Simulation summary

## oP10-chromium tetraboride
PBE results
modulus of rigidity: 263 GPa
Young's modulus: 596 GPa

## Al₃InN₂O₃ (space group P6₃mc, hexagonal)
r²SCAN results
modulus of rigidity: 108 GPa
Young's modulus: 274 GPa

## GdIr3Si2 (space group P6/mmm)
r²SCAN results
modulus of rigidity: 126 GPa
Young's modulus: 319 GPa

## GaF3 (space group R-3c)
r2SCAN+U results
modulus of rigidity: 50.7 GPa
Young's modulus: 109 GPa

## thortveitite-type cadmium pyrovanadate
r2SCAN+U results
modulus of rigidity: 30 GPa
Young's modulus: 81 GPa

## sodium gold thallium arsenide NaAu₃Tl₂As₂ (space group R3m, rhombohedral), without spin polarization
r2SCAN+rVV10 results
modulus of rigidity: 10 GPa
Young's modulus: 27 GPa

## cesium aluminum telluride CsAlTe₂ (space group C2/c, monoclinic)
r2SCAN+rVV10 results
modulus of rigidity: 6 GPa
Young's modulus: 17 GPa

## Sc5Ni4Cd (space group P4/mmm)
r²SCAN results
modulus of rigidity: 43 GPa
Young's modulus: 113 GPa

## YNi5 (space group P6/mmm)
PBE results
modulus of rigidity: 73 GPa
Young's modulus: 188 GPa

## tetragonal GaMn₃
r²SCAN results
modulus of rigidity: 71 GPa
Young's modulus: 172 GPa

## dreyerite (BVO)
r²SCAN results
modulus of rigidity: 37.9 GPa
Young's modulus: 103 GPa

## MgAuSb (space group F-43m)
r²SCAN results
modulus of rigidity: 28 GPa
Young's modulus: 76 GPa

## potassium copper zinc arsenide K₃CuZn₂As₃ (space group P-62m, hexagonal)
r2SCAN+rVV10 results
modulus of rigidity: 23 GPa
Young's modulus: 57 GPa

## holmium iron germanide HoFe₄Ge₂ (space group Pnnm, orthorhombic)
PBE results
modulus of rigidity: 60 GPa
Young's modulus: 155 GPa

## palladium antimonide Pd₂Sb (space group P2₁/m, monoclinic), without spin polarization
r²SCAN results
modulus of rigidity: 32 GPa
Young's modulus: 90 GPa

## NbNiPd (space group Imm2)
r²SCAN results
modulus of rigidity: 66.5 GPa
Young's modulus: 180 GPa

## LaSbO3 (space group P21/c)
r2SCAN+rVV10 results
modulus of rigidity: 29 GPa
Young's modulus: 70 GPa

## Hf-Pd-Ga compound HfPdGa₅ (space group P4/mmm, tetragonal)
r²SCAN results
modulus of rigidity: 35 GPa
Young's modulus: 95 GPa

## NaBiF₆ (sodium hexafluorobismuthate) (space group R-3, rhombohedral)
PBE results
modulus of rigidity: 6.2 GPa
Young's modulus: 13 GPa

## Au-In-Sn-Bi compound Au₃In₃Sn₄Bi₂ (space group P3m1, trigonal)
r²SCAN results
modulus of rigidity: 13 GPa
Young's modulus: 37 GPa

## cerium zirconium fluoride CeZrF₇ (space group P2₁, monoclinic)
r2SCAN+U results
modulus of rigidity: 24 GPa
Young's modulus: 62 GPa

## Y-Mg-Ag compound YMgAg (space group P-62m, hexagonal)
r²SCAN results
modulus of rigidity: 19 GPa
Young's modulus: 52 GPa

## V₂CH (space group P-3m1, trigonal)
r²SCAN results
modulus of rigidity: 175 GPa
Young's modulus: 423 GPa

## Gd₂H₃S₃Sc (space group P-6m2, hexagonal)
r²SCAN results
modulus of rigidity: 71 GPa
Young's modulus: 171 GPa